DFT results

formula & system & theory & remark & result \\
\hline
a-SiO$_2$ slab with 4.1 surface OH per nm² & 1,2,4-triazole adsorbed, 1.45 nm² supercell & r²SCAN+rVV10 & one patch of a glass that a learned potential made; the slab has a lower form & minimum interatomic distance between N of the adsorbed molecule and H of the substrate surface 1.81 Å; minimum interatomic distance between H of the adsorbed molecule and O of the substrate surface 1.92 Å; net Bader charge of the adsorbed molecule 0.07 e \\
amorphous In-Ga-Zn oxide (In:Ga:Zn = 2:2:1) & In atom (neighbours O at 2.01, 2.10, 2.14, 2.21, 2.39 and 2.51 Å; nearest metal Ga at 2.96 Å; 2.54 Å from the defect) at interstitial H (charge +1; as a hydroxyl; nearest metals Zn at 2.3 Å, In at 2.5 Å, Zn at 2.6 Å, In at 2.6 Å and In at 2.8 Å) & HSE06 ΔSCF on r²SCAN geometries & not checked against measurements; a learned potential made the glass; without the cell's charged background, about 0.2 eV higher per unit of positive charge & In 3d XPS binding energy shift vs. the mean over In atoms in the defect-free film -0.21 eV \\